Mn3YGe2 (space group #12) was studied in r2SCAN meta-GGA, where its electrons per atom (filled shells, Y 4d) equals 2.2, its band centre from the Fermi level (filled shells, Y 4d) equals -2.57 eV, its electrons per atom (filled shells, Mn 3d) equals 5.6, its band centre from the Fermi level (filled shells, Mn 3d) equals -3.21 eV, its electrons per atom (filled shells, Ge 4s) equals 1.4 and its band centre from the Fermi level (filled shells, Ge 4s) equals -9.29 eV.
ordered Hf0.5Zr2.5Si2 (space group #83) was studied in r2SCAN meta-GGA, where its electrons per atom (filled shells, Hf 5d) equals 3.0, its band centre from the Fermi level (filled shells, Hf 5d) equals -1.57 eV, its electrons per atom (filled shells, Zr 4d) equals 3.2, its band centre from the Fermi level (filled shells, Zr 4d) equals -1.81 eV, its electrons per atom (filled shells, Si 3p) equals 3.0 and its band centre from the Fermi level (filled shells, Si 3p) equals -2.98 eV.
Al(NO3)(SeO4)·7H2O (space group #2) was studied in r2SCAN+rVV10, where its electrons per atom (filled shells, Se 4p) equals 1.4, its band centre from the valence band top (filled shells, Se 4p) equals -5.48 eV, its electrons per atom (filled shells, O 2p) equals 4.9 and its band centre from the valence band top (filled shells, O 2p) equals -3.52 eV.
Within r2SCAN+rVV10, C15H14BrNO (space group #2) is found to have an electrons per atom (filled shells, N 2p) of 3.3, a band centre from the valence band top (filled shells, N 2p) of -3.67 eV, an electrons per atom (filled shells, Br 4p) of 5.0 and a band centre from the valence band top (filled shells, Br 4p) of -2.56 eV.
Cs2BaTlSb2 (space group Pmc21) was studied in r2SCAN+rVV10, where its electrons per atom (filled shells, Cs 5p) equals 5.9, its band centre from the Fermi level (filled shells, Cs 5p) equals -10.56 eV, its electrons per atom (filled shells, Ba 5p) equals 6.0, its band centre from the Fermi level (filled shells, Ba 5p) equals -14.22 eV, its electrons per atom (filled shells, Tl 6s) equals 1.6 and its band centre from the Fermi level (filled shells, Tl 6s) equals -6.34 eV.
C14H12B2F8N2O2 (space group #14) was studied in r2SCAN+rVV10, where its electrons per atom (filled shells, O 2p) equals 4.5, its band centre from the valence band top (filled shells, O 2p) equals -2.79 eV, its electrons per atom (filled shells, N 2p) equals 3.0, its band centre from the valence band top (filled shells, N 2p) equals -5.99 eV, its electrons per atom (filled shells, F 2p) equals 5.6 and its band centre from the valence band top (filled shells, F 2p) equals -2.89 eV.
Within r2SCAN+rVV10, K3Y2NpTe6 (space group C2/m) is found to have an electrons per atom (filled shells, K 3p) of 6.0, a band centre from the valence band top (filled shells, K 3p) of -14.27 eV, an electrons per atom (filled shells, Y 4d) of 1.8, an electrons per atom (filled shells, Np 6d) of 1.9, an electrons per atom (filled shells, Np 5f) of 4.2 and a band centre from the valence band top (filled shells, Np 5f) of -0.56 eV.
Within r2SCAN meta-GGA, La2AlSn2 (space group Immm) is found to have an electrons per atom (filled shells, La 5d) of 2.1, a band centre from the Fermi level (filled shells, La 5d) of -1.66 eV, an electrons per atom (filled shells, La 4f) of 0.1, a band centre from the Fermi level (filled shells, La 4f) of -1.33 eV, an electrons per atom (filled shells, Al 3p) of 2.1 and a band centre from the Fermi level (filled shells, Al 3p) of -2.62 eV.
Zn4Ag7Cu (space group #2) was studied in r2SCAN meta-GGA, where its electrons per atom (filled shells, Cu 3d) equals 9.8, its band centre from the Fermi level (filled shells, Cu 3d) equals -2.75 eV, its electrons per atom (filled shells, Ag 4d) equals 9.9, its band centre from the Fermi level (filled shells, Ag 4d) equals -5.13 eV, its electrons per atom (filled shells, Zn 3d) equals 10 and its band centre from the Fermi level (filled shells, Zn 3d) equals -7.74 eV.
PdSrAsO6 (space group #149) was studied in r2SCAN meta-GGA, where its electrons per atom (filled shells, O 2p) equals 4.9 and its band centre from the Fermi level (filled shells, O 2p) equals -2.70 eV.
Bi2Se3 (space group #167) was studied in r2SCAN+rVV10, where its electrons per atom (filled shells, Bi 6s) equals 2.0, its band centre from the valence band top (filled shells, Bi 6s) equals -10.60 eV, its electrons per atom (filled shells, Bi 6p) equals 2.3, its electrons per atom (filled shells, Se 4p) equals 4.6 and its band centre from the valence band top (filled shells, Se 4p) equals -2.39 eV.
Ni2Mn3SbP6O24 (space group #1) was studied in r2SCAN+U, where its electrons per atom (filled shells, Sb 5p) equals 1.1, its band centre from the valence band top (filled shells, Sb 5p) equals -8.17 eV, its electrons per atom (filled shells, P 3p) equals 1.0, its band centre from the valence band top (filled shells, P 3p) equals -6.19 eV, its electrons per atom (filled shells, O 2p) equals 5.0 and its band centre from the valence band top (filled shells, O 2p) equals -4.04 eV.